Calculated properties

compound, space group, case, functional, result
TaNbRu5Pt, Pmm2, -2% equibiaxial strain in (001), GGA-PBE, maximum first-shell bond length around ruthenium 2.792 angstrom; perpendicular strain ε⊥ along the (001) normal 2.148 %
RuCoPtSi6, Imm2, -, GGA-PBE, maximum first-shell bond length around ruthenium 2.457 angstrom
TaTiRu2Co2, Imm2, -1.5% biaxial strain in the (010) plane, r²SCAN, maximum first-shell bond length around ruthenium 2.907 angstrom; perpendicular strain ε⊥ along the (010) normal 1.478 %
marcasite ruthenium diphosphide, -, -3% equibiaxial strain in (100), GGA-PBEsol, maximum first-shell bond length around ruthenium 2.348 angstrom; perpendicular strain ε⊥ along the (100) normal 2.061 %
SrCaRu2O6, Imm2, uniaxial strain ∥ [100]: -0.75%, r²SCAN, maximum first-shell bond length around ruthenium 2.004 angstrom; average lateral strain 0.213 %
RuCoNi2Al5, Pmm2, external pressure of 4 GPa, GGA-PBEsol, maximum first-shell bond length around ruthenium 2.864 angstrom; volume change -2.861 %
RuCoPtAg, Pmmm, external pressure of 4.5 GPa, GGA-PBEsol, maximum first-shell bond length around ruthenium 2.717 angstrom; volume change -2.242 %
Ta4Ru2N3, C2/m, -0.75% biaxial strain in the (001) plane, r²SCAN, maximum first-shell bond length around ruthenium 2.207 angstrom; perpendicular strain ε⊥ along the (001) normal 0.805 %
Ru5Cu2Al3, P2/m, external pressure of 15 GPa, GGA-PBEsol, maximum first-shell bond length around ruthenium 2.922 angstrom; volume change -5.613 %
RuCoAl, Cmcm, +2% equibiaxial strain in (001), GGA-PBEsol, maximum first-shell bond length around ruthenium 2.989 angstrom; perpendicular strain ε⊥ along the (001) normal -1.272 %
Mo3Ru3Al5, Cm, -1.2% equibiaxial strain in (001), GGA-PBEsol, maximum first-shell bond length around ruthenium 2.810 angstrom; perpendicular strain ε⊥ along the (001) normal 1.282 %
Ru2NbVN4, Cm, -1.2% equibiaxial strain in (001), GGA-PBE, maximum first-shell bond length around ruthenium 2.228 angstrom; perpendicular strain ε⊥ along the (001) normal 1.325 %